DFT results

| Formula | Symmetry | Functional | V/N [Å³/atom] |
|---|---|---|---|
| BaGa2HfO6 | I-42m | PBEsol | 11 |
| PtSTe | R3m | optB88-vdW | 23 |